Calculated properties

Crystal & Space group & System & Theory & Remark & Result \\
\hline
rocksaline MgMoN$_2$ & - & calcium-for-molybdenum substitution (Ca$_{\mathrm{Mo}}$), 1 in 8 & PBEsol & doubtful: the moment doesn't fit the electron count, so bands are partly filled on this k-mesh & net spin moment of the cell 1.867 μB; largest spin moment on one atom 0.252 μB \\
CaLu$_2$O$_4$ & #227 & neutral lutetium-site vacancy (V$_{\mathrm{Lu}}$), 28-atom cell & LDA & - & net spin moment of the cell 3 μB; largest spin moment on one atom 0.335 μB \\
ordered InP$_{0.5}$As$_{0.5}$ & #25 & neutral indium-site vacancy (V$_{\mathrm{In}}$) (site 2 of 5), 32-atom cell & N12 & doubtful: the moment doesn't fit the electron count, so bands are partly filled on this k-mesh & net spin moment of the cell 1.22 μB; largest spin moment on one atom 0.145 μB \\
Ca$_4$NiO$_6$ & #167 & scandium-for-calcium substitution (Sc$_{\mathrm{Ca}}$) (8-fold site), 12.5% Sc & HLE17 & - & net spin moment of the cell 0.999 μB; largest spin moment on one atom 0.798 μB \\
Ba$_7$Sb$_4$O & #12 & neutral antimony-site vacancy (V$_{\mathrm{Sb}}$) (7-fold site), 36-atom cell & r2SCAN+rVV10 & - & net spin moment of the cell 0.972 μB; largest spin moment on one atom 0.050 μB \\
HSbS2 & P-1 & neutral Sb vacancy, 32-atom cell & r2SCAN+D3(BJ) & - & net spin moment of the cell 1 μB; largest spin moment on one atom 0.177 μB \\
Sn$_2$TiO$_4$ & #135 & tungsten-for-titanium substitution (W$_{\mathrm{Ti}}$), 1 in 4 & HSE06 & doubtful & net spin moment of the cell 0.000 μB \\
Sn$_3$O$_4$ (tritin tetraoxide) & #14 & tungsten-for-tin substitution (W$_{\mathrm{Sn}}$) (6-fold site), 1 in 12 & PBEsol & doubtful: the moment doesn't fit the electron count, so bands are partly filled on this k-mesh & net spin moment of the cell 0.963 μB; largest spin moment on one atom 0.835 μB \\
ordered Ga$_{0.25}$Al$_{0.75}$Sb & #156 & neutral antimony-site vacancy (V$_{\mathrm{Sb}}$) (site 1 of 4), 32-atom cell & LDA & doubtful: the moment doesn't fit the electron count, so bands are partly filled on this k-mesh & net spin moment of the cell 0.663 μB; largest spin moment on one atom 0.104 μB \\
6H-BaFeO3 & P63/mmc & neutral O vacancy (site 2 of 2), 30-atom cell & HSE06 & doubtful: the cells may be in different spin or electronic states, so their differences needn't come from the stated change & net spin moment of the cell 20 μB; largest spin moment on one atom 4.058 μB \\
CaCoAsO$_4$F & #15 & neutral calcium-site vacancy (V$_{\mathrm{Ca}}$), 32-atom cell & r²SCAN & - & net spin moment of the cell 14 μB; largest spin moment on one atom 2.915 μB \\
Ga2Al5BAs8 & Fmm2 & neutral As vacancy (site 2 of 4), 32-atom cell & r2SCAN+rVV10 & doubtful & net spin moment of the cell 1 μB \\